PbSiH8 (Amm2)
functional: GGA-PBE
remark: doubtful: it relaxed to a cell whose proportions differ from the given one's by over 8%
E_form: 0.31 eV per atom

TaAs (tantalum monoarsenide) (I4₁md)
functional: GGA-PBE
E_form: -0.54 eV per atom

WTeReS9 (P3m1)
functional: GGA-PBEsol
E_form: 0.20 eV per atom

InCuAg₂ (Pmn2₁)
functional: PET-OMAD-S (machine-learned potential)
E_form: 0.00 eV per atom

RhCa₂O₄ (Cmce)
functional: DFT-LDA
remark: doubtful
E_form: -2.59 eV per atom

GaNiAuCu (F4̄3m)
functional: SevenNet-l3i5 (machine-learned potential)
E_form: -0.12 eV per atom

CuCdO₂ (P4/mmm)
functional: GGA-PBEsol
E_form: -0.75 eV per atom

PdPt2Ni (Pmmm)
functional: revTPSS
remark: doubtful: it includes the strain energy of another functional's geometry
E_form: -0.02 eV per atom

InGaAsBi (Pmm2)
functional: GGA-PBE
remark: doubtful: it includes the strain energy of another functional's geometry
E_form: -0.08 eV per atom

orthorhombic chromium(III) vanadate (Cmcm)
functional: GGA-PBE
E_form: -2.20 eV per atom

Ga₂ScYO₆ (R3)
functional: GGA-PBEsol
E_form: -2.73 eV per atom

MoTa₂N₃ (P6̄)
functional: TPSS
remark: doubtful: it includes the strain energy of another functional's geometry
E_form: -0.81 eV per atom

ordered SnS₁.₅Se₀.₅ (P3m1)
functional: MACE-MPA-0 (machine-learned potential)
remark: doubtful: it includes the strain energy of another functional's geometry
E_form: -0.35 eV per atom

Ti₃NbO₈ (C2/m)
functional: SevenNet-l3i5 (machine-learned potential)
E_form: -2.87 eV per atom

Sn₉Fe₂Sr (P6/mmm)
functional: GGA-PBE
E_form: 0.00 eV per atom

ordered Ag₂S₀.₅Te₀.₅ (R3̄m)
functional: DFT-LDA
E_form: 0.07 eV per atom

GeSb₂Te₄ (GST-124) (R3m)
functional: DFT-LDA
remark: doubtful: it includes the strain energy of another functional's geometry
E_form: -0.09 eV per atom
experiment: GeSb2Te4 (phase not stated): formation enthalpy -92 kJ/mol

Pt5InAs (P4/mmm)
functional: GGA-PBE
E_form: -0.33 eV per atom

TaSbS₅ (Cmcm)
functional: SevenNet-l3i5 (machine-learned potential)
E_form: -0.12 eV per atom

TiPbSe₃ (R3m)
functional: rev-vdW-DF2
E_form: -0.77 eV per atom

KIF₄ (potassium tetrafluoroiodate(III)) (I4/mcm)
functional: PBEsol+D3(BJ)
remark: doubtful: it includes the strain energy of another functional's geometry
E_form: -2.06 eV per atom

La₂Si₃O₉ (P6₃/m)
functional: PBE+D3
E_form: -3.05 eV per atom

NbRuSr₂O₆ (C2/m)
functional: GGA-PBEsol
E_form: -2.56 eV per atom

NaLaAsI (P4/mmm)
functional: DFT-LDA
E_form: -1.35 eV per atom